Computed values

At the r2SCAN+U+rVV10 level, CsCrVI6 [P312, #149] shows an effective density of states at the valence band edge at 300 K of 7.2e+20 cm⁻³, an energy separation to the next valence band of the same spin of 0.01 eV and a splitting between the highest spin-up and highest spin-down valence states of 0.70 eV.
According to r2SCAN+rVV10, Hg5S4Cl2 [Cm] has a theoretical energy gap of 0.5 eV.
At the r2SCAN+U level, Bi2Fe2Ga2O9 [Pbam] shows an elastic tensor component C44 of 62.5 GPa, an elastic tensor component C55 of 42.0 GPa and an elastic tensor component C66 of 75.9 GPa.
According to r2SCAN+rVV10 shifted to the HSE06 gap, K6Te2Se [Immm, #71] has an optical absorption edge at 1 μm⁻¹ (direct transitions only) of 3.07 eV, a theoretical excess of the optical onset over the energy gap of 0.14 eV, an optical absorption edge at 10 μm⁻¹ (direct transitions only) of 3.74 eV, an α_dir(589 nm) of 0.00 per μm and an ideal solar cell efficiency η (thickness L = 0.5 μm, direct absorption) of 4.0 %.
According to r2SCAN, HfTi2Mn [Immm, #71] has an elastic tensor component C44 of 78.4 GPa, an elastic tensor component C55 of 70.9 GPa and an elastic tensor component C66 of 51.8 GPa.
According to r2SCAN+rVV10 shifted to the HSE06 gap, C29H35NO6 [P1, #1] has an optical absorption edge at 1 μm⁻¹ (direct transitions only) of 4.16 eV, a theoretical excess of the optical onset over the energy gap of 0.02 eV, an optical absorption edge at 10 μm⁻¹ (direct transitions only) of 4.16 eV, an α_dir(589 nm) of 0.00 per μm and an ideal solar cell efficiency η (thickness L = 0.5 μm, direct absorption) of 0.0 %.
At the r2SCAN level, SrZnV2O7 [P21/c, #14] shows a ∂Eg/∂p of 11.8 meV/GPa, a theoretical derivative of the band gap with respect to ln V of -0.98 eV, a theoretical rate of change of the minimum vertical gap with the natural logarithm of volume of -1.09 eV and a bulk modulus of 82.6 GPa.
According to HSE06, Na3Ag3W2O6F6 [R-3, #148] has a theoretical energy gap of 4.0 eV.
At the HSE06 level, orthorhombic La2CuO4 shows a theoretical energy gap of 3.3 eV.
At the r2SCAN level, Hf2ZrMn [P4/mmm] shows a net spin moment of 0.0 Bohr magnetons per atom.
At the r2SCAN+rVV10 level, BaYAgSe2S [Cmcm, #63] shows a B0 of 55 GPa.
According to r2SCAN, V2RuGa [Immm, #71] has a V 3d contribution to N(EF) in states per eV per V atom of 1.18, a Ru 4d contribution to N(EF) in states per eV per Ru atom of 0.79, a Ga 4s contribution to N(EF) in states per eV per Ga atom of 0.020 and a Ga 4p contribution to N(EF) in states per eV per Ga atom of 0.14.
According to r2SCAN+rVV10, Tl3Er2TmS6 [C2/m, #12] has an avg. Bader vol. (Tl) of 28.9 Å3, an avg. Bader vol. (Er) of 14.8 Å3, an avg. Bader vol. (Tm) of 14.4 Å3 and an avg. Bader vol. (S) of 28.4 Å3.
According to r2SCAN, Sr12Au5In [Immm, #71] has an average QTAIM charge of Sr of 1.01 e, an average QTAIM charge of Au of -1.89 e and an average QTAIM charge of In of -2.75 e.
According to r2SCAN, baddeleyite-type HfO2 has a conduction-band density-of-states effective mass of 1.9 m_e, a conduction band effective density of states Nc at 300 K of 6.4e+19 cm⁻³, an energy separation to the next conduction band of 0.54 eV, an effective mass (holes) of 2.5 m_e, a hole DOS mass mdh of 3.7 m_e and an effective density of states at the valence band edge at 300 K of 1.8e+20 cm⁻³.
At the r2SCAN level, Ca2PtGa6 [P-3m1, #164] shows a color coordinate L* of 84, a redness (a*) of 2, a yellowness (b*) of 4 and a colour coordinate C* (CIELAB) of 5.
At the r2SCAN level, MgPtGe [F-43m] (remark: metallic, and in good metals electrons carry most of the heat) shows a K/μ of 3.58, a longitudinal wave velocity of 4.14 km/s, a transverse speed of sound of 1.87 km/s, an average sound speed v_avg of 2.11 km/s, a Debye temperature (ΘD) of 238 K and a κ_min of 0.63 W m-1 K-1.
At the r2SCAN level, CrFe [Cmme, #67] shows an average QTAIM charge of Cr of 0.11 e and an average QTAIM charge of Fe of -0.11 e.
According to r2SCAN, Sc2Ru6BC [Fm-3m, #225] has a ΔHf of -0.3 eV/atom.
According to r2SCAN, Hf2TaIn [P4/mmm, #123] has an unscreened Drude plasma frequency ħω_p of 4.40 eV, a minimum Drude plasma frequency over polarization directions of 3.18 eV, a ħω of the lowest plasmon of 17.38 eV, a solar absorptivity of the opaque material of 48 %, a visible light transmittance of a 10 nm film of 27 % and a hyperbolic window width of 0.00 eV.
At the r2SCAN+U level, NiCoGeO4 [Imma, #74] shows a 3d orbital population per Ni atom (occupied states) of 8.2, a centroid of the occupied Ni 3d PDOS (E_VBM = 0) of -3.08 eV, a 3d orbital population per Co atom (occupied states) of 7.2, a centroid of the occupied Co 3d PDOS (E_VBM = 0) of -2.58 eV, a 4s orbital population per Ge atom (occupied states) of 0.6 and a centroid of the occupied Ge 4s PDOS (E_VBM = 0) of -8.41 eV.
According to r2SCAN, ScFeCo2Sb2 [Pmn21] has a DOS at EF of 0.27 per eV per atom.
At the r2SCAN level, Mo2P [P21/m] shows a ΔHf of -0.5 eV/atom.
According to r2SCAN+rVV10, Sr4GeTeBr2 [P2/m, #10] has a 4s orbital population per Ge atom (occupied states) of 1.7, a centroid of the occupied Ge 4s PDOS (E_VBM = 0) of -7.14 eV, a 4p orbital population per Ge atom (occupied states) of 4.5, a centroid of the occupied Ge 4p PDOS (E_VBM = 0) of -0.76 eV, a 5s orbital population per Te atom (occupied states) of 1.8 and a centroid of the occupied Te 5s PDOS (E_VBM = 0) of -11.83 eV.
According to r2SCAN+rVV10 shifted to the HSE06 gap, BaCa2ZnSe4 [Cmcm, #63] has an optical absorption edge at 1 μm⁻¹ (direct transitions only) of 3.14 eV, a theoretical excess of the optical onset over the energy gap of 0.56 eV, an optical absorption edge at 10 μm⁻¹ (direct transitions only) of 3.94 eV, an α_dir(589 nm) of 0.00 per μm and an ideal solar cell efficiency η (thickness L = 0.5 μm, direct absorption) of 2.9 %.
At the r2SCAN level, Ba5Ca2Nb3O15 [I4/m, #87] shows a cell volume per atom of 15 Å³ per atom.
At the r2SCAN shifted to the HSE06 gap level, PdGeS [Pca21, #29] shows a refractive index along the a axis at 589 nm of 4.65, a refractive index n along [010] at λ = 589 nm of 5.40 and a refractive index at 589 nm for light polarized along c of 4.63.
At the r2SCAN level, Na2Ba3(CN2)4 [P21/c, #14] shows a distance to the convex hull of 0.0 meV per atom, a cohesive energy of 5.39 eV/atom and a mass density of 3.89 g/cm3.
According to r2SCAN, BaNiNpS3 [Cmcm] has a Ni quadrupolar coupling constant CQ (absolute value) of 7.66 MHz and a max. NQR freq. (Ni) of 3.94 MHz.
At the r2SCAN level, W2Mn5AlB2 [P4/mbm] shows a 5d orbital population per W atom (occupied states) of 4.9, a mean energy of the filled tungsten 5d states measured from the Fermi level of -3.24 eV, a 3d orbital population per Mn atom (occupied states) of 5.8, a mean energy of the filled manganese 3d states measured from the Fermi level of -2.61 eV, a 3p orbital population per Al atom (occupied states) of 2.5 and a mean energy of the filled aluminum 3p states measured from the Fermi level of -3.92 eV.
At the r2SCAN level, MgFeRh [P4/nmm, #129] shows an elastic tensor component C11 of 203 GPa, an elastic tensor component C12 of 58.4 GPa, an elastic tensor component C13 of 66.2 GPa, an elastic tensor component C33 of 105 GPa, an elastic tensor component C44 of 81.1 GPa and an elastic tensor component C66 of 82.3 GPa.
At the r2SCAN+rVV10 level, Tl2InUS4 [P2/m, #10] shows a magnitude of the U spin magnetic moment with spin-orbit coupling of 2.16 μB and a net spin moment with SOC of 2.58 μB per formula unit.